First-principles data

Compound & Symmetry & Functional & Average Y-site bond length (6 nearest neighbors) [Å] \\
\hline
Y$_{3}$AlN$_{4}$ (yttrium aluminum nitride) & C2/m & PBE & 2.404 \\
YAlN2 & Pm & PBEsol & 2.361 \\